Computed values

When a complex of a silicon-for-gallium substitution and an oxygen-for-arsenic substitution in zincblende gallium arsenide (charge 0, Cs symmetry, local vibrational mode: the 2nd highest of 4, an asymmetric As-Si-As stretch) is calculated with r²SCAN, the ²⁸Si→³⁰Si isotope shift of the harmonic frequency for the defect's Si atom is -11.3 cm^-1 and the harmonic ¹⁶O → ¹⁸O isotope shift for the defect O atom is -0.8 cm^-1. When a complex of a hydrogen interstitial defect and a gallium-for-aluminum substitution in theta-aluminum oxide (charge +1, C1 symmetry, local vibrational mode: the 2nd highest of 3, a bend or wag of H across its bonds to O and O) is calculated with r²SCAN, the harmonic frequency shift on replacing the defect's hydrogen with deuterium is -392.5 cm^-1 and the harmonic H/D frequency ratio with the defect's H replaced by D is 1.378. When a complex of a tungsten vacancy and a carbon-for-sulfur substitution in tungstenite (tungsten disulfide) in No. 194 (2H polytype, at the measured lattice, charge 0, C1 symmetry, local vibrational mode: the 6th highest of 6, mostly of atoms other than the defect's C, in a phonon gap) is calculated with r²SCAN (remark: its lab check passed, but had no case like this), the harmonic isotope shift ν(¹³C) − ν(¹²C) for substitution of the defect C atom is -1.0 cm^-1. We ran r²SCAN on a boron-for-magnesium substitution in magnesium oxide in No. 225 (charge +1, C3v symmetry, local vibrational mode: the highest of 3, 2-fold degenerate) (remark: its lab check passed, but had no case like this) and found that its isotopic shift Δν in the harmonic approximation (¹⁰B relative to ¹¹B at the B atom of the defect) is 41.5 cm^-1.